First-principles data

[r2SCAN with spin-orbit coupling] orthorhombic KInSb3P (Pnma), temperature: 300, doping: 19: electron conductivity effective mass at 300 K and a carrier concentration of 10¹⁹ cm⁻³ = 0.44 m_0, power factor S²σ at optimal electron doping at 300 K for a relaxation time of 10 fs = 15.9 μW/(cm K²), n-type PF_max (best axis, 300 K, τ = 10 fs) = 29.8 μW/(cm K²), hole conductivity effective mass at 300 K and a carrier concentration of 10¹⁹ cm⁻³ = 0.31 m_0, p-type PF_max (300 K, τ = 10 fs) = 5.6 μW/(cm K²), doping-optimized p-type power factor along the most favorable axis at 300 K for a 10 fs scattering time = 12.4 μW/(cm K²)